wurtzite CdS (P63mc), Sb on S's site | r2SCAN+rVV10 (remark: this charge state isn't settled) | distance from the Sb atom to its nearest neighbour, Cd (charge +1) 2.78 Å | displacement of the Sb atom from the lattice site (charge +1) 0.03 Å